[r²SCAN] Tl2TiS3 in P21/m (remark: without LO-TO splitting): maximum zone-center phonon frequency (no LO-TO splitting) = 336 cm^-1